Simulation summary

Formula & Symmetry & System & Method & Remark & Result \\
\hline
asymmetric 48.9° grain boundary (1 -4 0)/(-10 -2 7) (Σ51) in bcc Mo & - & - & PBEsol + Landauer transport & the same calculation in r2SCAN missed its lab check & areal resistance 0.981 fΩ m²; mean reflection coefficient for electrons arriving from the (1 -4 0) grain 56.3 %; mean reflection coefficient for electrons arriving from the (-10 -2 7) grain 54.0 %; Landauer conductance per unit cross-sectional area 0.5620 ×10¹⁵ S/m² \\
metal-ferroelectric-metal stack of (001)-oriented Pca2_1 Hf$_{0.5}$Zr$_{0.5}$O$_{2}$ and W(001) electrodes at zero bias & - & MFM stack with abrupt interfaces, single-domain ordered-alloy FE of 8 cation layers, BCC tungsten strained to the FE lattice, P counted from nonpolar cubic fluorite & spin-polarized r2SCAN+rVV10 on geometries relaxed without spin & the same calculation in r2SCAN+rVV10 missed its lab check; the electrode is strained by up to 5.2%; includes any change in the interface's bonding & n-type SBH difference between polarization states (away from minus toward the electrode) -0.21 eV \\
amorphous In-Ga-Zn-O (In:Ga:Zn = 4:2:3) & - & In atom (neighbours O at 2.08, 2.13, 2.14, 2.16 and 2.18 Å; nearest metal In at 3.24 Å; 2.47 Å from the defect) at an O vacancy (charge +2; the missing O was bonded to 1 In, 1 Ga and 2 Zn; nearest metals Zn at 2.1 Å, In at 2.5 Å, Ga at 2.6 Å, Zn at 2.7 Å and Zn at 3.5 Å) & HSE06 on r2SCAN geometries & such values missed their lab check, which had only other elements; a learned potential made the glass; includes a lasting rearrangement of the glass & QCC C_Q for In-115 254 MHz; EFG asymmetry parameter η 0.31 \\
the aqueous cleavage of the Si-Si bond of Si(SiH3)(OH)F-SiH3 (a cluster model of silicon) by HF & - & 3 further explicit waters, etchant at 1 mol/L, associative path & ωB97M-V/C-PCM//B3LYP-D4 & this method missed its lab check & Gibbs free energy of the reactant complex relative to the separated reactants at 25 °C 23.0 kJ mol⁻¹; Gibbs energy change at 25 °C on going from the separated reactants to transition state 1 (Si-F formation accompanied by 2 H transfers) 39.0 kJ mol⁻¹; G$_{rel}$ of the 1st intermediate (adduct, T = 25 °C, referenced to separated reactants) 33.8 kJ mol⁻¹; ΔG‡ of TS2 (Si–Si scission, 25 °C) measured from the separated reactants 88.5 kJ mol⁻¹; relative Gibbs energy ΔG of INT2 (bond cleaved, incoming group bound to the central atom, 25 °C, separated reactants as zero) 70.8 kJ mol⁻¹; ΔG$_{PC}$ relative to isolated reactants (T = 25 °C) -111.3 kJ mol⁻¹ \\
5-layer WSe$_{2}$ slab with the stacking sequence AbA BcB AbA CaC AcA & - & stacking listed bottom to top, anions in uppercase & DFT (LDA) & not checked against measurements & distance between neighboring atomic planes at the interface of layers 1 and 2 from the bottom 3.079 angstrom; distance between neighboring atomic planes at the interface of layers 2 and 3 from the bottom 3.086 angstrom; distance between neighboring atomic planes at the interface of layers 3 and 4 from the bottom 3.089 angstrom; distance between neighboring atomic planes at the interface of layers 4 and 5 from the bottom 3.065 angstrom \\
4H-silicon carbide & P6$_{3}$mc & C–F complex (CSi–FC), energetically preferred configuration in each charge state & hybrid DFT (HSE06) & not checked against measurements & algebraically smallest eigenvalue of P$_{ij}$, the elastic dipole tensor, in the 0 charge state (positive if the crystal expands) -23.6 eV; P$_{2}$ (q = 0), elastic dipole tensor eigenvalue with P$_{1}$ ≤ P$_{2}$ ≤ P$_{3}$ (positive for expansion) 2.7 eV; largest principal value of the elastic dipole tensor in charge state 0 (positive for lattice expansion) 9.4 eV \\
gas-phase reaction Al(dmap)I2 → Al(CH3N(CH2)CH3)I2 + CH3CHO & - & dmap: 1-dimethylamino-2-propoxide & optB88-vdW//PBE0-D3(BJ) & not checked against measurements & enthalpy of reaction at 298 K 250.5 kJ mol⁻¹ \\
amorphous In-Ga-Zn-O (In:Ga:Zn = 2:1:1) & - & In atom (bonded to 5 O; to 6 O without the defect; 2.68 Å from the defect) at interstitial H (charge -1; as a hydroxyl; nearest metals In at 2.7 Å, In at 2.8 Å, In at 2.9 Å, Ga at 2.9 Å and Ga at 2.9 Å) & DFT (r2SCAN) & not checked against measurements; a learned potential made the glass; metals trap two of the electrons, and in HSE06 such forms are almost never as stable as charge +1; includes a lasting rearrangement of the glass; without the cell's charged background, about 0.2 eV higher per unit of positive charge; with the core hole its sign may differ & initial-state ΔBE(In 1s) vs. the In mean in the defect-free film 0.43 eV; initial-state In 1s core-level binding energy shift relative to the same atom in the defect-free structure 0.52 eV \\
amorphous In-Zn oxide (In:Zn = 1:1) & - & O atom (bonded to 2 In and 2 Zn; 3.30 Å from the defect) at interstitial H (charge -1; as H on metal; nearest metals In at 1.8 Å, Zn at 2.3 Å, Zn at 2.7 Å, Zn at 2.9 Å and Zn at 3.0 Å) & DFT (r2SCAN) & such values missed their lab check; a learned potential made the glass; usually not the lowest form at this charge; includes a lasting rearrangement of the glass & electric quadrupole coupling constant C_Q of the O-17 nucleus -1.24 MHz; EFG asymmetry parameter η 0.08 \\
β-gallium oxide & C2/m & substitutional Ni on the Ga site (NiGa), net charge 0, electron spin 1/2, host Ga site with 6 bonds to O averaging 2.00 Å, symmetry close to C1 & r2SCAN on HSE06 geometries & - & sum of Ga atomic spin populations 0.01 electrons; sum of Ni atomic spin populations 0.88 electrons; sum of O atomic spin populations 0.12 electrons \\
vacancy-compensated Sb-doped Pca2₁ Hf$_{0.5}$Zr$_{0.5}$O$_{2}$, Sb on 6.25% of cation sites and vacancies on 1.56% of O sites & - & fully relaxed at zero stress, one Hf$_{15}$Zr$_{15}$Sb$_{2}$O$_{63}$ special quasirandom structure, uniform switching path that exchanges the polar and spacer layers & DFT (r2SCAN) & the same calculation in r2SCAN+rVV10 missed its lab check; another path to the same state is lower; real films switch at far lower fields & ideal coercive field from the steepest point of the switching energy profile, forward 13.9 MV/cm; intrinsic coercive field from the maximum slope of the switching path, backward 10.6 MV/cm \\
gas-phase reaction Fe(CO)4(NMe3) → Fe(CO)3(NMe3) + CO & - & - & PBE0-D3(BJ) & - & Fe-C bond length to the leaving ligand in the reactant 1.782 angstrom; total WMBO to the leaving ligand 0.81; relaxed bond stiffness (inverse compliance) of the bond being cleaved 282 N/m; Σq_Bader over the atoms of the leaving ligand, reactant state -0.26 e; electronic dissociation energy to frozen fragments 222 kJ mol⁻¹ \\
O2 adsorbed on fluorinated bixbyite Y2O3(111), with 3.1 bridging F per nm² & - & coverage 0.52 per nm², intact & rev-vdW-DF2//r2SCAN+rVV10 & not checked against measurements & electronic adsorption energy ΔE$_{ads}$, exothermic negative -0.22 eV \\
an adlayer of N(CH3)3 on Al/Sc-terminated Al3Sc(111) & - & 1.16 nm² cell & rev-vdW-DF2 & not checked against measurements & average E$_{ads}$ at 0.9 adsorbates/nm², negative for exothermic adsorption -1.02 eV; average E$_{ads}$ at 1.7 adsorbates/nm², negative for exothermic adsorption -0.96 eV; average E$_{ads}$ at 2.6 adsorbates/nm², negative for exothermic adsorption -0.91 eV; average E$_{ads}$ at 3.4 adsorbates/nm², negative for exothermic adsorption -0.87 eV \\
Hf$_{0.5}$Zr$_{0.5}$O$_{2}$ (orthorhombic, (100) orientation) on SiO$_{2}$ (amorphous) & - & O atom (bonded to 1 Si at 1.67 Å, 1 Zr at 2.03 Å and 1 Hf at 2.32 Å; 2.0 Å from the defect's centre; 0.1 Å into the amorphous SiO2 from the interface) at an O vacancy (charge 0; 0.3 Å into the orthorhombic Hf0.5Zr0.5O2 from the interface) in a stack & r2SCAN ΔSCF on HSE06 geometries & atoms' shifts narrowly missed their lab check; one small model of the interface; the alloy is an ordered stand-in; includes this model's interface dipole & core-level O 1s binding-energy shift (relative to the mean line inside the orthorhombic Hf0.5Zr0.5O2 without the defect) 0.43 eV \\
[CH3][N]1[SiH]2[N]([CH3])[C]12[CH3] adsorbed on Co(0001) & - & - & RPBE//rev-vdW-DF2 & the same calculation in rev-vdW-DF2 missed its lab check on binding energies; some starts fell apart, so it may be short-lived & Gibbs adsorption energy within the harmonic approximation at 200 °C and 10 Pa -0.93 eV; Gibbs adsorption energy within the harmonic approximation at 300 °C and 10 Pa -0.66 eV; Gibbs adsorption energy within the harmonic approximation at 400 °C and 10 Pa -0.39 eV \\
the reaction Rh(CH2CHCH)(CO)2* → Rh(CO)2* + CH2CHCH* on Rh(211) & - & - & r2SCAN+rVV10//rev-vdW-DF2 & the same calculation in rev-vdW-DF2 missed its lab check; the slab's lower magnetic state isn't used & activation energy (E$_{a}$) relative to the adsorbed reactant state 0.27 eV \\
CH$_{3}$NCH$_{2}$(ads) on Ti$_{5}$Si$_{3}$(0001) with Si/Ti termination & - & - & r2SCAN+rVV10//rev-vdW-DF2 & the same calculation in rev-vdW-DF2 missed its lab check on binding energies; run without spin, with rev-vdW-DF2's change with spin added; the program warned about an electronic state & Gibbs adsorption energy within the harmonic approximation at 200 °C and 10 Pa -1.71 eV; Gibbs adsorption energy within the harmonic approximation at 300 °C and 10 Pa -1.43 eV; Gibbs adsorption energy within the harmonic approximation at 400 °C and 10 Pa -1.15 eV \\
diamond cubic silicon & - & interstitial N atom (N$_{\mathrm{i}}$), charge 0, Cs symmetry, local vibrational mode: the 2nd highest of 4 & HSE06 at r2SCAN's lattice & - & vibrational wavenumber in the harmonic approximation using a cell with 64 sites and a single k point 774 cm^-1 \\
adsorbed layer of O atoms on Si-terminated NiSi$_{2}$(111) & - & cell cross-section 1.15 nm^2 & optB88-vdW//rev-vdW-DF2 & not checked against measurements & average formation energy per adsorbed species at 0.9 per square nanometre, relative to O$_{2}$ in the gas phase -2.61 eV \\
zinc blende gallium arsenide & F-43m & substitutional Ca on the Ga site (CaGa), net charge -1 per defect, number density 1 x 10^20/cm^3, scattering by free charge carriers excluded & PBEsol (partly with r2SCAN force constants) + T-matrix and Boltzmann transport & the same calculation in r2SCAN missed its lab check on dopants that give free carriers; the defect's scattering is probably a little low; from a small supercell, whose images affect the defect strongly & phonon thermal conductivity at 200 K 23.2 W m-1 K-1; phonon thermal conductivity at 400 K 13.5 W m-1 K-1; phonon thermal conductivity at 600 K 9.60 W m-1 K-1 \\
amorphous In-Ga-Zn-O (In:Ga:Zn = 1:2:1) & - & O atom (bonded to 1 Ga and 3 Zn at 1.91 to 2.10 Å), quenched, defect-free, sample ID 2 & DFT (r2SCAN) & such values missed their lab check; a learned potential made the glass & electric quadrupole coupling constant C_Q of the O-17 nucleus -3.95 MHz; EFG asymmetry parameter η 0.56 \\
pristine W(110) & - & reaction [I]* + Hf(NMe2)4 → NMe2* + [I]Hf(NMe2)3 (Hf(NMe2)4 = tetrakis(dimethylamido)hafnium) at a full inhibitor layer of iodoethane (bound by EtI → C2H4* + I* + ½ H2; 2.7 per nm²), less one molecule per cell,, cell footprint 1.48 nm², gas pressure set to 10 Pa & transition-state theory on r2SCAN+rVV10 & not checked against measurements; from a constrained structure, not a true saddle; the reference layer relaxed to a lower form; with estimated vibrations & log10(ν / s⁻¹) of the reaction out of the adsorbed state at 250 °C 8.5; log10 of the surface reaction rate constant relative to the adsorbed state, k in s⁻¹, T = 250 °C 1.7 \\
wurtzite Al0.67Sc0.33N with La on 8.33% of the cation sites & - & stress-free, one quasi-random Al28Sc16La4N48 cell, single domain & DFT-PBEsol & not checked against measurements & elastic stiffness coefficient c11 (Voigt notation) 241 GPa; elastic stiffness coefficient c12 (Voigt notation) 135 GPa; elastic stiffness coefficient c13 (Voigt notation) 120 GPa; elastic stiffness coefficient c33 (Voigt notation) 193 GPa; elastic stiffness coefficient c44 (Voigt notation) 77 GPa \\